First-principles data

r2SCAN+rVV10 gives trigonal In$_2$As [P-3m1] a magnitude of C$_Q$(As) of 25.2 MHz and a max. NQR freq. (As) of 12.6 MHz.